Simulation summary

At the PBEsol+U level, rhombohedral TlInV2O6 (#146) shows an E_mix (ref. InVO3 and TlVO3, both R-3) of -13.50 meV atom⁻¹.